crystal & symmetry & system & theory & surface energy γ [J/m^2] \\
\hline
orthorhombic RhSbS(110) & Pmn2$_1$ & - & r2SCAN+rVV10 & 1.11 \\
θ-TaN(30-31) & P-6m2 & - & r2SCAN+rVV10 & 3.59 \\
AlB2-type MgB$_2$(0001) & P6/mmm & - & PBE & 1.92 \\
tetragonal WSiO$_5$(001) & P4/n & - & r2SCAN+rVV10 & 0.49 \\
monoclinic YSiCl$_5$(001) & C2/m & - & r2SCAN+D4 & 0.07 \\
tetragonal PdBaH$_2$(112) & P4/mmm & - & r2SCAN & 0.50 \\
hexagonal Au$_2$Ba(0001) & P6/mmm & another termination & PBE & 0.71 \\
tetragonal La$_2$O$_2$Te(103) & I4/mmm & - & r2SCAN+rVV10 & 0.84 \\